DFT results

In2GaAs3 (space group I-4m2, no. 119), (1 0 0)-oriented surface, film 8.4 angstroms in thickness by revTPSS (remark: doubtful: it includes the strain energy of another functional's geometry) -> surface energy σ 0.48 J m-2
pyrite-type stannic oxide (space group Pa-3, no. 205), (0 0 1)-oriented surface, film 10.2 angstroms in thickness by rigid-ion Morse (force field) -> surface energy σ 2.30 J m-2
Al3B2P2As3 (space group R3m, no. 160), (11-20)-oriented surface, film 3.7 angstroms in thickness by GGA-PBEsol (remark: doubtful: it includes the strain energy of another functional's geometry) -> surface energy σ 0.69 J m-2
PdNiSi2 (space group P2_1/m, no. 11), (0 1 0)-oriented surface, film 5.1 angstroms in thickness by GGA-PBE -> surface energy σ 1.42 J m-2
CoWP (space group Pnma), (001) surface, 6.7 Å film by r²SCAN -> surface energy σ 2.59 J m-2
Ti2SeS (space group P-6m2), (11-20) surface, 8.2 Å film by vdW-DF-cx (remark: doubtful: it includes the strain energy of another functional's geometry) -> surface energy σ 1.50 J m-2
MgO (space group Fm-3m), (001) surface, 17.0 Å film by rigid-ion Morse (force field) -> surface energy σ 1.11 J m-2 [experimental value: surface energy 1.15 J/m² ((001) face, extrapolated to 0 K)]
zirconium titanate (space group Pmma, no. 51), (1 0 0)-oriented surface, film 5.8 angstroms in thickness by GGA-PBE -> surface energy σ 0.77 J m-2
InAl2Sb3 (space group P3m1, no. 156), (11-20)-oriented surface, film 4.5 angstroms in thickness by GGA-PBE -> surface energy σ 0.38 J m-2
Sc2InY2N5 (space group Immm, no. 71), (0 1 0)-oriented surface, film 4.7 angstroms in thickness by GGA-PBEsol -> surface energy σ 1.04 J m-2
TiPtSiGe (space group Pmn2_1, no. 31), (1 0 0)-oriented surface, film 3.7 angstroms in thickness by LDA (remark: doubtful: it includes the strain energy of another functional's geometry) -> surface energy σ 1.54 J m-2
W2MoSiGe5 (space group C2, no. 5), (0 0 1)-oriented surface, film 20.2 angstroms in thickness by RPBE (remark: doubtful: it includes the strain energy of another functional's geometry) -> surface energy σ 0.88 J m-2
dimanganese boride (space group I4/mcm, no. 140), (1 0 1)-oriented surface, film 4.8 angstroms in thickness by GGA-PBE (remark: doubtful) -> surface energy σ 3.51 J m-2
Ge3Si2C (space group Imm2, no. 44), (1 0 0)-oriented surface, film 5.4 angstroms in thickness by PET-MAD-S 1.6 (machine-learned potential) -> surface energy σ 1.07 J m-2
orthorhombic nickel germanide (space group Pnma, no. 62), (0 0 1)-oriented surface, film 8.5 angstroms in thickness by LDA -> surface energy σ 1.79 J m-2
cuprite copper(I) oxide, (1 1 1)-oriented surface, film 4.9 angstroms in thickness by GGA-PBEsol -> surface energy σ 0.91 J m-2
PtNiSi (space group F-43m, no. 216), (1 1 0)-oriented surface, film 3.9 angstroms in thickness by GGA-PBEsol -> surface energy σ 1.82 J m-2
ZrSnSe4 (space group Imma, no. 74), (1 1 0)-oriented surface, film 10.9 angstroms in thickness by PET-MAD-S 1.6 (machine-learned potential) -> surface energy σ 0.37 J m-2
zinc-blende indium(III) antimonide (space group F-43m, no. 216), (1 1 0)-oriented surface, film 6.9 angstroms in thickness by GGA-PBEsol -> surface energy σ 0.47 J m-2
Cd3Se2Te (space group P3m1), (11-20) surface, 9.0 Å film by bond-order (force field) -> surface energy σ 0.66 J m-2
In2AlAs3 (space group I-4m2, no. 119), (1 0 0)-oriented surface, film 8.5 angstroms in thickness by PET-MAD-S 1.6 (machine-learned potential) -> surface energy σ 0.64 J m-2
Si3C (space group Imm2, no. 44), (1 1 0)-oriented surface, film 12.9 angstroms in thickness by LDA (remark: doubtful: it includes the strain energy of another functional's geometry) -> surface energy σ 1.70 J m-2
Mg2PBr (space group R3m), (11-20) surface, 16.9 Å film by GGA-PBE -> surface energy σ 0.34 J m-2
CoNiGe2Si2 (space group R-3m, no. 166), (11-20)-oriented surface, film 7.7 angstroms in thickness by GGA-PBE (remark: doubtful: it includes the strain energy of another functional's geometry) -> surface energy σ 1.09 J m-2